DFT results

Task: estimate the r²SCAN+rVV10 result for polar orthorhombic ZrO2 (space group 29) with cation-site Sc at 6.25% and compensating O vacancies on 1.56% of the O sublattice ((001) layer under equibiaxial strain of -3%, one Zr30Sc2O63 special quasi-random cell, domain-wall-free polarization reversal through the tetragonal phase) (remark: not checked against measurements).
Answer: switching barrier 32.3 meV per formula unit, energy of the reversed state relative to the start, with the dopants left in place 5.4 meV per formula unit and spontaneous polarization (half the charge switched along c) 58.9 μC/cm²